Simulation summary

Crystal & System & Method & Remark & Forward barrier height [eV] & ETS − EFS [eV] & Reaction energy, ΔE [eV] \\
\hline
regular (non-defect) O atom near the SiO2-on-Si(110) interface & 0.6 Å into the amorphous SiO2 from interface 2, total charge +1, reaction: H in a bond of the channel → H on the interface's O & HSE06 & one path at one site in one model; may include a change elsewhere in the stack; not checked against measurements & 1.36 & 1.28 & 0.08 \\
regular O atom near the interface of SiO2 on 4H-SiC(1-100) & 1.3 Å into the amorphous SiO2 from interface 2, total charge +1, reaction: H in a bond of the channel → H on the interface's O & HISS & one path at one site in one model; the bonds that change differ from those named; not checked against measurements & 1.06 & 1.89 & -0.82 \\